At the LAK ΔSCF on r2SCAN geometries level, an In atom (neighbours O at 2.13, 2.24, 2.24, 2.24 and 2.36 Å; H at 1.78 Å; nearest metal In at 3.16 Å; 1.78 Å from the defect) at an O vacancy holding two H (charge 0; as two H on metals; the missing O was bonded to 4 In; nearest metals In at 1.8 Å, In at 2.4 Å, In at 2.5 Å, In at 3.1 Å and In at 3.7 Å) in amorphous In2O3 (a-In2O3) (remark: not checked against measurements; a learned potential made the glass) shows an In 3d binding energy relative to the average for indium in the defect-free film of -0.32 eV.